1. orthorhombic Ca3YNP2 (space group #71): PBEsol shear modulus (Hill average) 50.37 GPa, Young's modulus (Hill average) 122.8 GPa, Poisson's ratio (Hill average) 0.219, longitudinal speed of sound in a polycrystal 6.695 km/s, transverse speed of sound in a polycrystal 4.018 km/s
2. ZrCrSi4C6 (space group Pmm2): MACE-MPA-0 (machine-learned potential) shear modulus (Hill average) 76.03 GPa, Young's modulus (Hill average) 201.4 GPa, Poisson's ratio (Hill average) 0.325, longitudinal speed of sound in a polycrystal 8.542 km/s, transverse speed of sound in a polycrystal 4.354 km/s, elastic Debye temperature 647.2 K